Calculated properties

When gaseous GaCl3(CO) (name: carbonyltrichlorogallium) is calculated with ωB97X-D3(BJ), the centre-to-ligand Ga–Cl distance is 2.129 angstrom, the gallium–carbon distance is 2.335 angstrom, the min ∠C-Ga-Cl is 96 degrees, the ∠(C–Ga–Cl)_max is 97 degrees and the Cl–Ga–Cl angle is 119 degrees.
We ran optB88-vdW//r2SCAN+rVV10 on an inhibitor layer of butanal (bound by butanal → C4H7O* + ½ H2) on bare Ru(0001) (1.57 nm² cell) (remark: r2SCAN+rVV10 missed its lab check on layers' densities and losses) and found that its reaction energy per newly adsorbed molecule as the surface density rises from 3.8 to 4.4 molecules/nm² is -0.18 eV.
We ran DD-r2SCAN on a magnesium atom occupying a silicon lattice site (Mg_{Si}) in alpha-quartz silicon(IV) oxide (P3221, No. 154) (in its lowest form at each charge) (remark: not checked against measurements) and found that its lowest eigenvalue of the elastic dipole tensor in charge state -2, with the Fermi level at the VBM (positive for lattice expansion) is 0.6 eV, its intermediate principal value of the elastic dipole tensor (positive = expansive) for charge state -2, Fermi level at the VBM is 1.3 eV and its largest eigenvalue of the defect force-dipole tensor at charge -2, with the Fermi level at the valence band edge (positive when the defect expands the lattice) is 7.9 eV.
We ran scalar-relativistic PBE0 on the Fe + Mo system (two neutral atoms in free space) (lowest electronic state found, spin-unrestricted) (remark: unlike r2SCAN's) and found that its 2M_S at R = 1.1 Å is 2.
When the removal of one surface atom as SiH2(g) on initially bare Si(111), with adatoms and rest atoms (2×2), after adsorbing 10.4 H per nm² (1.53 nm² cell) is calculated with HSE06//r2SCAN+rVV10 (remark: not checked against measurements; a rebuilt layer, which a real surface needn't reach; an upper bound), the ΔE_removal at the most favorable site found, with any ligands drawn from the surface is 2.73 eV.
We ran a collision-limit estimate on PBE0-D3(BJ) on the gas-phase reaction TeMeBr → TeMe + Br (remark: not checked against measurements; spin-orbit coupling is treated only roughly) and found that its log10 of an upper bound on the high-pressure rate constant in s⁻¹ at 200 °C is -8.2, its log10 of an upper bound on the high-pressure rate constant in s⁻¹ at 300 °C is -4.1 and its log10 of an upper bound on the high-pressure rate constant in s⁻¹ at 400 °C is -1.2.
When (benzene)(1,3-cyclohexadiene)ruthenium adsorbed on a full inhibitor layer of butanethiol (bound by BuSH → C4H9S* + ½ H2; 5.6 per nm²) on bare TiN(100) surface (1.78 nm² cell) is calculated with optB88-vdW//r2SCAN+rVV10 (remark: not checked against measurements; its electronic state is in doubt; the reference layer relaxed to a lower form), the energy of molecular adsorption, with negative values meaning bound is -0.61 eV.
When a Zn atom (bonded to 4 O at 1.92 to 2.04 Å) in a-In–Ga–Zn–O with cation ratio In:Ga:Zn = 1:2:1 (defect-free, quenched sample 4) is calculated with HSE06 on r2SCAN geometries (remark: such values missed their lab check; a learned potential made the glass), the ⁶⁷Zn C_Q is 27.2 MHz.
When AlClI2(ads) → AlI2(ads) + Cl(ads) on Al3Sc(111) with mixed Al/Sc termination is calculated with RPBE//rev-vdW-DF2, the intrinsic activation energy of the surface step, from the adsorbed reactant is 0.23 eV and the TS energy vs. gas-phase reactant is -0.93 eV.
When the P21/c monoclinic phase of ZrO2 with Ge dopants occupying 6.25% of cation sites (clamped to the polar phase's (001) plane at 0% biaxial strain, in its own lowest orientation, one quasi-random Zr30Ge2O64 cell) is calculated with PBEsol (remark: not checked against measurements), the total energy relative to the ferroelectric orthorhombic (Pca2_1) film is -30.6 meV per formula unit.
We ran r2SCAN+rVV10 on the coherent Co/TaC(100) film-substrate system, with Co strained to the bare substrate (2 monolayers) and found that its electronic work function (EWF) is 4.22 eV, its d_min between first-ML atoms and substrate C is 1.94 angstrom, its Bader atomic charge averaged over the first layer is 0.01 e, its abs(μ_spin) per atom (Hirshfeld, top layer) is 2.04 μB and its top-layer ε_d relative to E_F is -1.65 eV.
When the reaction O-H* + SnI4 → O-SnI3* + HI (first ligand exchange) on hydroxylated wurtzite ZnO(0001) surface with a bridging OH density of 5.6 nm⁻² (1.08 nm² cell) is calculated with transition-state theory on ωB97M-V//r2SCAN+rVV10 (remark: r2SCAN+rVV10 missed its lab check on barriers; the polar slab has an unscreened field), the decadic logarithm of the kinetic constant in 1/s for an intermediate crossing the barrier at 100 °C is -19.4, the decadic logarithm of the kinetic constant in 1/s for an intermediate crossing the barrier at 200 °C is -12.7, the decadic logarithm of the kinetic constant in 1/s for an intermediate crossing the barrier at 300 °C is -8.3 and the decadic logarithm of the kinetic constant in 1/s for an intermediate crossing the barrier at 400 °C is -5.2.
We ran r2SCAN+rVV10 on the reaction F* + H* → HF(g) (recombinative desorption) at neighbouring atoms of two dimers in one row (Ge-F and Ge-H) on otherwise H-terminated Si(001)-(2×1) (2.36 nm² cell) (remark: not checked against measurements; a state with two lone dangling bonds may have a lower, spin-polarized form) and found that its ΔE_rxn (separated products) is 2.06 eV, its surface reaction energy excluding product desorption is 1.74 eV and its desorption energy of the gas-phase product is 0.32 eV.
When hydrogen at an interstitial site (H_{i}) in 4H-carborundum (4H polytype, charge +1, Cs symmetry, local vibrational mode: the highest of 3, mainly a stretch of C-H) is calculated with HSE06 at r2SCAN's lattice, the ν_harm is 2777 cm^-1.
When the gas-phase dissociative ionization e⁻ + SiCl2(NHMe2) → SiCl(NHMe2) + Cl⁺ + 2 e⁻ is calculated with CCSD(T)//ωB97X-D3(BJ) (remark: not checked against measurements), the 0 K thermochemical threshold energy is 17.35 eV.
We ran PBEsol on r2SCAN+rVV10 geometries on a free-standing (001) film of 6 cation layers cut from polar orthorhombic (Pca21) HfO2 (polar axis c, with 2 × (OH⁻ added on the positive face and H⁺ added on the negative face) per 26 Å² cell, faces named by its polarization as cut) (remark: not checked against measurements; the film left that phase as it relaxed, and what it became depends on the search; sensitive to the arrangement of H) and found that its vacuum level of the positively polarized surface relative to the negatively polarized surface is 0.00 eV.
We ran harmonic transition-state theory on r2SCAN+rVV10//rev-vdW-DF2 on the reaction CN* → C* + N* on Mo/N-terminated β-Mo2N(001) (remark: the same calculation in rev-vdW-DF2 missed its lab check on barriers; a lower path, on which other bonds change too, may exist) and found that its log10 k_f(200 °C) in s⁻¹ is -7.9, its log10 k_f(300 °C) in s⁻¹ is -4.2, its log10 k_f(400 °C) in s⁻¹ is -1.6 and its lg(k_rev/s⁻¹) at 300 °C, site-normalised, unit coverages is -12.2.
When the reaction O-H* + HfCl4 → O-HfCl3* + HCl on β-Si3N4(0001) with mixed OH/NH termination (6.0 and 6.0 groups per nm², respectively) (1.50 nm² cell) is calculated with r2SCAN+rVV10 (remark: this method missed its lab check on barriers; a lower path may exist; includes a surface proton's move; the slab has a lower form), the barrier height measured from the adsorbed state is 1.61 eV.
When an O atom (in C2H3O2; bonded to C, and to Al of the surface; one of 2 alike) of reacted acetic acid (split into C2H3O2 (on Al) and H (on N)) on bare AlN(10-10) surface (coverage 1.08 per nm²) is calculated with r2SCAN ΔSCF on r2SCAN+rVV10 geometries (remark: its lab check passed, but had no case like this; other products may be lower), the O 1s binding energy (referenced to the vacuum level of the adsorbate-free surface, calibrated to one measured line) is 537.91 eV.
When the reaction Si(CH3)2(N(CH3)2)* → N(CH3)2* + Si(CH3)2* on Mo(110) is calculated with rev-vdW-DF2 (remark: not checked against measurements), the reaction energy E_rxn, non-interacting separate adsorbates is -0.05 eV.
When interstitial F in the subsurface of Ni/Si-terminated NiSi(111) (axes b < a < c, 1.3 F atoms/nm², most stable site 2.15 to 4.3 Å deep) is calculated with RPBE on rescaled rev-vdW-DF2 geometries (remark: the same calculation in rev-vdW-DF2 missed its lab check on pure metals; a host atom moved far off its site), the formation energy of absorbed fluorine from HF(g) with ½ H2(g) as byproduct (negative means exothermic) is 2.71 eV and the energy relative to the adsorbed state F* is 4.31 eV.
When a 5-layer stack of GaS in AbbA CaaC AbbA CaaC AbbA stacking (sites lettered from the bottom, anions in capitals) is calculated with LDA (remark: not checked against measurements; the LDA lacks long-range dispersion), the interlayer binding energy E_b per interface is 8.46 meV/Å².
We ran HSE06 on wurtzite-structure GaN containing 6.25 at.% zinc and 2.08 at.% tungsten relative to total cations (stress-free, one quasi-random Ga44Zn3WN48 cell) (remark: not checked against measurements) and found that its stiffened longitudinal acoustic velocity along c is 7.77 km s⁻¹.
We ran PBEsol + Landauer transport on H (interstitial) at the C54-TiSi2 (113) twin GB (1.4 solute atoms per nm², with a the shortest axis and c the longest) (remark: the same calculation in r2SCAN missed its lab check on pure metals' clean boundaries; may not be converged) and found that its added area-specific resistance vs. the undoped boundary is 0.060 fΩ m², its resistance–area product (RA) is 1.72 fΩ m², its mean electron reflectivity is 50.8 % and its Landauer conductance divided by cross-sectional area is 0.2953 ×10¹⁵ S/m².
When a free-standing (001)-oriented anatase TiO2 film (I41/amd, 6 cation layers thick) (2×2 cell, with 1 NH3 taken up on each face per 57 Å² cell) is calculated with one-shot HSE06 on r2SCAN+rVV10 orbitals and geometries (remark: not checked against measurements; sensitive to the arrangement of H), the change in ionization potential relative to the bare film (from the bulk VBM, averaged over both surfaces) is 0.89 eV.
We ran PBEsol on ZrO2 (zirconium(IV) oxide) (P42/nmc, No. 137) (tetragonal structure, in shear on (010) along [001], other stresses relaxed) and found that its Cauchy shear stress at 1.4% shear strain is 0.43 GPa, its Cauchy shear stress at 2.4% shear strain is 0.71 GPa, its Cauchy shear stress at 3% shear strain is 0.85 GPa, its Cauchy shear stress at 3.5% shear strain is 0.91 GPa, its Cauchy shear stress at 4.4% shear strain is 1.03 GPa and its Cauchy shear stress at 5.2% shear strain is 1.05 GPa.
We ran HSE06 on r2SCAN geometries on a Zn atom (neighbours O at 1.95, 2.01 and 2.03 Å; H at 1.61 Å; nearest metal Ga at 2.91 Å; 1.61 Å from the defect) at an O vacancy holding two H (charge 0; as two H on metals; the missing O was bonded to 2 In, 1 Ga and 1 Zn; nearest metals Ga at 2.2 Å, Zn at 2.2 Å, In at 2.2 Å, In at 2.3 Å and In at 3.6 Å) in a-In–Ga–Zn–O with cation ratio In:Ga:Zn = 10:1:1 (remark: such values missed their lab check; a learned potential made the glass) and found that its ⁶⁷Zn C_Q is -17.1 MHz and its asymmetry parameter η of the electric field gradient tensor is 0.81.
When an O atom (bonded to 1 In, 1 Ga and 1 Zn; 3.50 Å from the defect) at an O vacancy (charge 0; the missing O was bonded to 2 In, 1 Ga and 1 Zn; nearest metals Zn at 1.8 Å, Ga at 1.9 Å, In at 2.6 Å, In at 2.6 Å and Ga at 3.3 Å) in underdense amorphous InGaZnO4 of density 4.75 g/cm³ is calculated with LAK on r2SCAN geometries (remark: such values missed their lab check; a learned potential made the glass), the ¹⁷O NMR quadrupolar coupling parameter C_Q is 4.05 MHz.
We ran RPBE on rescaled r2SCAN geometries on a free-standing 0.71 nm thick (100) film of CoSi2 (Fm-3m) (5 atomic layers, both faces Si-terminated, with 7.1 H atoms/nm² adsorbed in an ordered layer on the top face) (remark: not checked against measurements) and found that its [E(slab + n H) − E(slab) − (n/2) E(H2)]/n without ZPE is -0.48 eV.
We ran r2SCAN on an O atom (bonded to 2 Ga and 1 Zn; 2.66 Å from the defect) at an O vacancy (charge 0; the missing O was bonded to 1 Ga and 3 Zn; nearest metals Ga at 1.4 Å, Zn at 1.7 Å, Zn at 2.0 Å, Zn at 2.2 Å and In at 2.9 Å) in a-In–Ga–Zn–O with cation ratio In:Ga:Zn = 1:1:2 (remark: such values missed their lab check; a learned potential made the glass) and found that its ¹⁷O NMR quadrupolar coupling parameter C_Q is 5.59 MHz and its asymmetry parameter η of the electric field gradient tensor is 0.40.
When an O atom (bonded to 4 In; 2.54 Å from the defect) at interstitial H (charge -1; as H on metal; nearest metals Zn at 1.7 Å, In at 2.0 Å, Ga at 2.5 Å, Zn at 3.0 Å and In at 3.1 Å) in a-In–Ga–Zn–O with cation ratio In:Ga:Zn = 4:2:3 is calculated with r2SCAN (remark: such values missed their lab check; a learned potential made the glass; usually not the lowest form at this charge; includes a lasting rearrangement of the glass), the ¹⁷O NMR quadrupolar coupling parameter C_Q is 2.04 MHz and the asymmetry parameter η of the electric field gradient tensor is 0.74.
We ran rev-vdW-DF2 on CHCHCHCHCHC* dissociation to CHCCHCHCHC* + H* over the Ru/Si-terminated CsCl-type RuSi(110) slab (remark: not checked against measurements) and found that its reaction energy E_rxn, non-interacting separate adsorbates is 0.11 eV.